We ran r²SCAN+rVV10 on K3YAc2Se6 (C2/m) and found that its electric field gradient Vzz at Y is 2.50 ×10²¹ V/m², its Y-site field-gradient asymmetry parameter is 0.33, its electric field gradient Vzz at Ac is 9.89 ×10²¹ V/m² and its Ac-site field-gradient asymmetry parameter is 0.53.
We ran r2SCAN on Ca8PtIn2 (C2/m) and found that its unscreened Drude plasma energy is 2.08 eV, its lowest bare plasma energy over all polarisations is 1.88 eV, its position of the lowest plasmon resonance is 10.42 eV, its −ε1/ε2 at 633 nm is 0.48, its fraction of incident sunlight absorbed by an opaque specimen is 43 % and its luminous transmittance T_lum for a 10 nm thin film is 38 %.
We ran r²SCAN+rVV10 on C8H20AlN3 (P-1) and found that its electron DOS mass mde is 0.86 m_e, its CB effective density of states at 300 K is 2e+19 cm⁻³, its CB1–CB2 separation is 0.75 eV, its effective mass of holes is 8.4 m_e, its effective hole mass for density of states calculations is 6.1 m_e and its VB effective density of states at 300 K is 3.8e+20 cm⁻³.
We ran r²SCAN+rVV10 on Ag3Cl7Re (Cm) and found that its Curie-Weiss temperature θCW is -61 K.
When Bi4Se7Si (P-3m1) is calculated with r²SCAN+rVV10, the C11 is 89.2 GPa, the C12 is 23.4 GPa, the C13 is 20.3 GPa, the C33 is 40.5 GPa, the C44 is 20.5 GPa and the C14 is 9.7 GPa.
When La2Se5Sn (Pbam) is calculated with r²SCAN+rVV10 (remark: metallic, and in good metals electrons carry most of the heat), the Pugh's ratio B/G is 2.13, the longitudinal wave speed cL is 4.22 km s⁻¹, the shear sound velocity is 2.27 km s⁻¹, the average sound velocity is 2.53 km s⁻¹, the θ_Debye is 256 K and the amorphous limit of the lattice thermal conductivity is 0.56 W/(m·K).
When GaSbY4 (C2/c) is calculated with r2SCAN, the partial DOS of Y 4d states at EF per eV and Y atom is 0.81, the partial DOS of Ga 4s states at EF per eV and Ga atom is 0.012, the partial DOS of Ga 4p states at EF per eV and Ga atom is 0.21, the partial DOS of Sb 5s states at EF per eV and Sb atom is 0.010 and the partial DOS of Sb 5p states at EF per eV and Sb atom is 0.074.
When C17H20O3 (P-1) is calculated with r²SCAN + spin-orbit coupling, the valence-band spin splitting is 0.00 meV, the valence-band linear Rashba/Dresselhaus spin-splitting coefficient is 0.00 eV Å, the spin splitting ΔCB is 0.00 meV and the conduction band spin splitting parameter αc is 0.00 eV Å.
When Au6InSn (I4/mmm) is calculated with r2SCAN, the Im ε_inter at ħω = 0.5 eV is 93, the Im ε_inter at ħω = 0.75 eV is 32, the Im ε_inter at ħω = 1 eV is 23, the Im ε_inter at ħω = 1.25 eV is 23, the Im ε_inter at ħω = 1.5 eV is 31 and the Im ε_inter at ħω = 2 eV is 15.
When Mg4GaAl (Amm2) is calculated with r2SCAN, the lightness in the CIE L*a*b* color space is 94, the a* value is 0.00, the CIELAB b* (+ yellow, − blue) is 0.00 and the CIELAB chroma is 1.
When B2Pd6PtSr3 (R-3m) is calculated with r2SCAN, the unscreened Drude plasma energy is 2.69 eV, the lowest bare plasma energy over all polarisations is 2.14 eV, the position of the lowest plasmon resonance is 20.89 eV, the −ε1/ε2 at 633 nm is 0.10, the fraction of incident sunlight absorbed by an opaque specimen is 44 % and the luminous transmittance T_lum for a 10 nm thin film is 29 %.
When lead bromide chloride (PbBrCl) (Pnma) is calculated with r²SCAN+rVV10, the effective mass of electrons along the crystallographic a axis is 0.49 m_e, the electron mass parallel to the b-axis is 0.52 m_e and the electron effective mass along c is 0.86 m_e.
We ran r2SCAN on Au2Ni2Pd5 (P-1) and found that its density of states at the Fermi energy is 0.65 per eV per atom.
We ran r2SCAN on As4IrLa2Pt3 (P-4m2) and found that its plasma energy is 3.31 eV, its rms Fermi velocity ⟨v_F²⟩^(1/2) is 5.24 ×10⁵ m/s, its resistivity–mean free path product (ρλ) is 25.5 ×10⁻¹⁶ Ω m², its minimum unscreened plasma frequency is 2.54 eV, its ωp,max is 3.63 eV and its ρλ product along the best axis is 20.3 ×10⁻¹⁶ Ω m².
We ran r2SCAN on Cr2Pt9Sb (P4/mmm) and found that its N(EF) including spin-orbit coupling is 0.88 per eV per atom.
We ran r2SCAN on FeMnZr2 (P4/mmm) and found that its plasma energy is 5.69 eV, its rms Fermi velocity ⟨v_F²⟩^(1/2) is 4.34 ×10⁵ m/s, its resistivity–mean free path product (ρλ) is 7.25 ×10⁻¹⁶ Ω m², its minimum unscreened plasma frequency is 5.58 eV, its ωp,max is 5.91 eV and its ρλ product along the best axis is 6.28 ×10⁻¹⁶ Ω m².
When Al3Ge2PdSc3 (P-62m) is calculated with r2SCAN, the mean interband ε″ (800–2500 nm) is 21.
When Ag4AuF (P4/mmm) is calculated with r2SCAN, the atomic volume is 15.9 Å3/atom.
When GeMnNa2O4 (Pc) is calculated with r²SCAN+U, the average net Bader charge per Na atom is 0.87 e, the average net Bader charge per Mn atom is 1.47 e, the average net Bader charge per Ge atom is 2.41 e and the average net Bader charge per O atom is -1.41 e.
When inverse spinel magnesium indate (Imma) is calculated with r²SCAN + spin-orbit coupling, the valence-band spin splitting is 0.00 meV, the valence-band linear Rashba/Dresselhaus spin-splitting coefficient is 0.00 eV Å, the spin splitting ΔCB is 0.00 meV and the conduction band spin splitting parameter αc is 0.00 eV Å.
We ran r²SCAN+rVV10 on Bi6Ca5Ga (C2/m) and found that its computed band gap with SOC is 0.00 eV.
We ran r²SCAN + spin-orbit coupling on Ba3O21Ta4Ti4 (C2/c) and found that its valence-band spin splitting is 0.00 meV, its valence-band linear Rashba/Dresselhaus spin-splitting coefficient is 0.00 eV Å, its spin splitting ΔCB is 0.00 meV and its conduction band spin splitting parameter αc is 0.00 eV Å.
We ran r²SCAN+rVV10 on K2Tb2US6 (C2/m) (remark: 4f levels left out) and found that its E_hull is 21 meV/atom, its crystal density is 4.44 g/cm³, its total magnetization excluding 4f moments is 0.00 μB per formula unit and its energy of formation including the spin-orbit interaction is -2.059 eV/atom.
We ran r2SCAN on MnNpSe3 (Cmcm) and found that its magnetic moment on the manganese atom is 4.22 Bohr magnetons and its magnetic moment on the neptunium atom is 3.35 Bohr magnetons.